r²SCAN predicts that HgZnS2 [No. 160] has a bulk modulus of 66 GPa.